Calculated properties

Q: What does hybrid DFT (HSE06) give for Zn on Al's site in MgAl2O4 spinel (space group Fd-3m)?
A: The distance from the Zn atom to its nearest neighbour, O (charge +1) is 1.99 Å, the displacement of the Zn atom from the lattice site (charge +1) is 0.00 Å, the distance from the Zn atom to its nearest neighbour, O (charge 0) is 2.00 Å and the displacement of the Zn atom from the lattice site (charge 0) is 0.00 Å.

Task: estimate the DD-RSH-CAM result for substitutional Zn on the W site in WO₃ (space group P2₁/c, monoclinic) (remark: this charge state isn't settled).
Answer: distance from the Zn atom to its nearest neighbour, O (charge +2) 1.82 Å, displacement of the Zn atom from the lattice site (charge +2) 1.08 Å, distance from the Zn atom to its nearest neighbour, O (charge +1) 1.85 Å, displacement of the Zn atom from the lattice site (charge +1) 0.76 Å, distance from the Zn atom to its nearest neighbour, O (charge 0) 1.85 Å and displacement of the Zn atom from the lattice site (charge 0) 0.68 Å